Calculated properties

* aqueous cleavage of the Ge-Si bond of GeH-Si at a corner of a ten-atom cage cut from silicon and capped with H, as on a (111) face, with Si elsewhere (a cluster model of SiGe) by OH⁻, 1 M etchant, +3 explicit H2O, direct reaction, no adduct formed: ωB97M-V/SMD//B3LYP-D4 (remark: this method missed its lab check; no saddle was found, so a constrained structure stands in for it) electronic energy of the first transition state relative to the separated reactants (Ge-O forms, Ge-Si breaks and H transfer) 50.3 kJ/mol
* aqueous cleavage of the Si-H bond of SiH-H on an edge of a ten-atom cage cut from silicon and capped with H, as on a (100) face (a cluster model of silicon) by HF2⁻, plus 3 explicit H2O, etchant conc. 1 M, proceeding associatively: ωB97M-V/SMD//B3LYP-D4 (remark: this method missed its lab check; a structure keeps a stray imaginary mode; the vibrations don't confirm a saddle) electronic energy of the Si–F bond-forming first transition state with respect to the separated reactants 45.9 kJ mol⁻¹
* Ge–Ge bond-breaking reaction of N(CH₃)₄⁺/OH⁻ with GeH₂(GeH₃)-GeH₃, a cluster model for germanium, in water, 3 additional explicit water molecules, 1 M preassociated etchant, direct pathway without adduct formation: ωB97M-V/SMD//B3LYP-D4 (remark: this method missed its lab check; no saddle was found, so a constrained structure stands in for it) electronic energy of the first transition state relative to the separated reactants (Ge-O forms, Ge-Ge breaks and H transfer) 27.7 kJ/mol
* GeF₃-OSiH₃ + H2O (aqueous Ge–O cleavage, SiGe oxide cluster model), in neat water with 3 additional explicit waters, associative route: ωB97M-V/SMD//B3LYP-D4 (remark: this method missed its lab check; no saddle was found, so a constrained structure stands in for it) electronic energy of the Ge–O bond-forming first transition state with respect to the separated reactants -20.5 kJ mol⁻¹
* H₃PO₄-assisted SiF₃-NH₂ + H2O reaction (aqueous Si–N cleavage, silicon nitride cluster model), plus 3 explicit H2O, etchant conc. 1 M, proceeding associatively: ωB97M-V/SMD//B3LYP-D4 (remark: this method missed its lab check; no saddle was found, so a constrained structure stands in for it) electronic energy of the Si–O bond-forming first transition state with respect to the separated reactants -24.2 kJ mol⁻¹
* silicon-germanium bond oxidation reaction between HO₂⁻(aq) and Si(OSiH₃)₃-GeH₃ (cluster representation of SiGe with its native oxide on top), extra explicit H2O: 3, etchant: 1 mol/L, reaction type: multistep oxidation: ωB97M-V/SMD//B3LYP-D4 (remark: this method missed its lab check; no saddle was found, so a constrained structure stands in for it) electronic energy of the Si–O bond-forming first transition state with respect to the separated reactants -32.0 kJ mol⁻¹
* the aqueous cleavage of the Si-O bond of SiF3-OB(OH)2 (a cluster model of borosilicate glass) by F⁻, 3 further explicit waters, etchant at 1 mol/L, associative path: ωB97M-V/SMD//B3LYP-D4 (remark: this method missed its lab check; no saddle was found, so a constrained structure stands in for it) electronic energy of the Si–F bond-forming first transition state with respect to the separated reactants -44.2 kJ mol⁻¹
* Ge-O bond breaking by HF(aq) plus H₃O⁺(aq) in SiGe modeled as a GeH₂(SiH₃)-OH cluster, with 3 extra water molecules treated explicitly, 1 mol L⁻¹ preassembled etchant, via an associative pathway: ωB97M-V/SMD//B3LYP-D4 (remark: this method missed its lab check; no saddle was found, so a constrained structure stands in for it) electronic energy of the first transition structure (Ge–F formation accompanied by H transfer) measured from the reactants at infinite separation -28.2 kJ mol⁻¹, ΔE(TS2, Ge–O cleavage) relative to separated reactants -40.7 kJ mol⁻¹
* Si-Si oxidation by HO₂⁻(aq) at SiF₂-Si (edge of H-passivated Si10 cage, Si(100) cluster model), extra explicit H2O: 3, etchant: 1 mol/L, reaction type: multistep oxidation: ωB97M-V/SMD//B3LYP-D4 (remark: this method missed its lab check; no saddle was found, so a constrained structure stands in for it) electronic energy of the Si–O bond-forming first transition state with respect to the separated reactants -36.5 kJ mol⁻¹
* aqueous-phase Si–N bond breaking by H₂SO₄ in silicon nitride modeled by the SiF₃-N(SiH₃)₂ cluster, with 3 extra water molecules treated explicitly, 1 mol L⁻¹ preassembled etchant, via an associative pathway: ωB97M-V/SMD//B3LYP-D4 (remark: this method missed its lab check; no saddle was found, so a constrained structure stands in for it) electronic energy of the Si–O bond-forming first transition state with respect to the separated reactants -6.8 kJ mol⁻¹
* HO₂⁻-mediated Si–H bond oxidation of the Si model cluster Si(SiH₃)₂F–H in water, extra explicit H2O: 3, etchant: 1 mol/L, reaction type: multistep oxidation: ωB97M-V/SMD//B3LYP-D4 (remark: this method missed its lab check; no saddle was found, so a constrained structure stands in for it) electronic energy of the Si–O bond-forming first transition state with respect to the separated reactants -29.3 kJ mol⁻¹
* cleavage of the Ge–Ge bond in the Ge cluster model GeF₃-GeH₃ by aqueous HF₂⁻, plus 3 explicit H2O, etchant conc. 1 M, proceeding associatively: ωB97M-V/SMD//B3LYP-D4 (remark: this method missed its lab check; no saddle was found, so a constrained structure stands in for it) electronic energy of the Ge–F bond-forming first transition state with respect to the separated reactants -24.6 kJ mol⁻¹
* the aqueous oxidation of the Ge-Ge bond of GeHF2-GeH3 (a cluster model of germanium) by HO2⁻, 3 further explicit waters, etchant at 1 mol/L, multistep oxidation: ωB97M-V/SMD//B3LYP-D4 (remark: this method missed its lab check; no saddle was found, so a constrained structure stands in for it) electronic energy of the Ge–O bond-forming first transition state with respect to the separated reactants -27.1 kJ mol⁻¹
* the aqueous cleavage of the In-As bond of In(OH)2(H2O)-AsH2 (a cluster model of InAs) by HF, 3 further explicit waters, etchant at 1 mol/L, a path on which the metal first binds the new group: ωB97M-V/SMD//B3LYP-D4 (remark: this method missed its lab check; no saddle was found, so a constrained structure stands in for it; includes the metal's uptake of water; the metal may hold too few waters) electronic energy of the In–F bond-forming first transition state with respect to the separated reactants -43.8 kJ mol⁻¹
* F⁻-mediated splitting of GeH(GeH₃)(SiH₃)-SiH₃ (SiGe model cluster) at its Ge–Si bond under aqueous conditions, 1 M etchant, +3 explicit H2O, direct reaction, no adduct formed: ωB97M-V/SMD//B3LYP-D4 (remark: this method missed its lab check; no saddle was found, so a constrained structure stands in for it) electronic energy of the first transition state relative to the separated reactants (Ge-F forms and Ge-Si breaks) 115.2 kJ/mol, electronic energy of transition state 2, where the germanium–oxygen bond forms, relative to infinitely separated reactants 116.1 kJ mol⁻¹
* aqueous-phase hydrolysis of the Si-N linkage by H₃O⁺ in the Si(OH)₃-NHSi(CH₃)₃ cluster representing SiCN, plus 3 explicit H2O, etchant conc. 1 M, proceeding associatively: ωB97M-V/SMD//B3LYP-D4 (remark: this method missed its lab check; the vibrations don't confirm a saddle) electronic energy of the Si–O bond-forming first transition state with respect to the separated reactants -56.3 kJ mol⁻¹
* the aqueous cleavage of the Ge-Ge bond of GeH2(GeH3)-GeH3 (a cluster model of germanium) by water (helped by NH3), 3 further explicit waters, etchant at 1 mol/L, direct path with no adduct: ωB97M-V/SMD//B3LYP-D4 (remark: this method missed its lab check; no saddle was found, so a constrained structure stands in for it) electronic energy of the first transition state relative to the separated reactants (Ge-O forms, Ge-Ge breaks and H transfer) 70.9 kJ/mol
* aqueous cleavage of the Ti-N bond of Ti(OOH)(OH)2-NHTi(OH)3 (a cluster model of titanium nitride in peroxide) by HO2⁻ (keeping its O-O bond), 3 additional explicit water molecules, 1 M etchant, pathway in which the metal first binds the incoming group: ωB97M-V/SMD//B3LYP-D4 (remark: this method missed its lab check; no saddle was found, so a constrained structure stands in for it; includes the metal's uptake of water; the metal may hold too few waters; forms with a further bridge, which can be much lower, were left out) electronic energy of the Ti–O bond-forming first transition state with respect to the separated reactants -114.3 kJ mol⁻¹
* aqueous-phase Ge–Ge cleavage reaction of GeF₃-GeH₃ (a cluster model for Ge) with F⁻, plus 3 explicit H2O, etchant conc. 1 M, proceeding associatively: ωB97M-V/SMD//B3LYP-D4 (remark: this method missed its lab check; no saddle was found, so a constrained structure stands in for it) electronic energy of the Ge–F bond-forming first transition state with respect to the separated reactants -27.6 kJ mol⁻¹
* water attack on cluster-modeled SiGe (GeH(SiH₃)F-SiH₃) with Ge-Si bond rupture in aqueous solution, in neat water with 3 additional explicit waters, associative route: ωB97M-V/SMD//B3LYP-D4 (remark: this method missed its lab check; no saddle was found, so a constrained structure stands in for it) electronic energy of the Ge–O bond-forming first transition state with respect to the separated reactants -20.3 kJ mol⁻¹
* OH⁻ attack on the germanium model cluster GeH(GeH₃)₂-H in water with cleavage of the Ge–H bond, 1 M etchant, +4 explicit H2O, direct reaction, no adduct formed: ωB97M-V/SMD//B3LYP-D4 (remark: this method missed its lab check; no saddle was found, so a constrained structure stands in for it) electronic energy of the first transition state relative to the separated reactants (Ge-O forms and Ge-H breaks) 72.9 kJ/mol
* aqueous cleavage of the Si-O bond of SiF3-OPO(OH)2 (a cluster model of phosphosilicate glass) by F⁻, plus 3 explicit H2O, etchant conc. 1 M, proceeding associatively: ωB97M-V/SMD//B3LYP-D4 (remark: this method missed its lab check; no saddle was found, so a constrained structure stands in for it) electronic energy of the Si–O bond-forming first transition state with respect to the separated reactants -92.8 kJ mol⁻¹
* the aqueous cleavage of the Ge-O bond of GeF3-OGe(OH)3 (a cluster model of GeO2) by F⁻, 3 further explicit waters, etchant at 1 mol/L, associative path: ωB97M-V/SMD//B3LYP-D4 (remark: this method missed its lab check; no saddle was found, so a constrained structure stands in for it) electronic energy of the Ge–F bond-forming first transition state with respect to the separated reactants -61.2 kJ mol⁻¹
* aqueous-phase hydrolytic Si–Br bond scission facilitated by HF in the SiH₂(SiH₃)–Br cluster representing a halogen-etched Si surface, plus 3 explicit H2O, etchant conc. 1 M, proceeding associatively: ωB97M-V/SMD//B3LYP-D4 (remark: this method missed its lab check; no saddle was found, so a constrained structure stands in for it) electronic energy of the Si–O bond-forming first transition state with respect to the separated reactants -19.8 kJ mol⁻¹
* Si–N bond cleavage by aqueous NH₂O⁻ in the silicon nitride cluster model Si(NHSiH₃)₂F-NHSiH₃, plus 3 explicit H2O, etchant conc. 1 M, proceeding associatively: ωB97M-V/SMD//B3LYP-D4 (remark: this method missed its lab check; the vibrations don't confirm a saddle) electronic energy of the Si–O bond-forming first transition state with respect to the separated reactants -33.6 kJ mol⁻¹
* F⁻-induced scission of the Si-Cl bond of the halogen-etched Si model cluster Si(SiH₃)₃-Cl in water, plus 6 explicit H2O, etchant conc. 1 M, proceeding associatively: ωB97M-V/SMD//B3LYP-D4 (remark: this method missed its lab check; no saddle was found, so a constrained structure stands in for it) electronic energy of the Si–F bond-forming first transition state with respect to the separated reactants -32.9 kJ mol⁻¹, ΔE(TS2, Si–Cl cleavage) relative to separated reactants -20.8 kJ mol⁻¹
* the aqueous cleavage of the Ge-O bond of GeF3-OSiH3 (a cluster model of SiGe's oxide) by H3PO4, 3 further explicit waters, etchant at 1 mol/L, associative path: ωB97M-V/SMD//B3LYP-D4 (remark: this method missed its lab check; no saddle was found, so a constrained structure stands in for it) electronic energy of the first transition structure (Ge–O formation accompanied by H transfer) measured from the reactants at infinite separation -32.1 kJ mol⁻¹
* Si–H bond breaking by F⁻ attack on Si(GeH₃)₂F-H in water (cluster model for SiGe), plus 3 explicit H2O, etchant conc. 1 M, proceeding associatively: ωB97M-V/SMD//B3LYP-D4 (remark: this method missed its lab check; no saddle was found, so a constrained structure stands in for it) electronic energy of the Si–F bond-forming first transition state with respect to the separated reactants -28.8 kJ mol⁻¹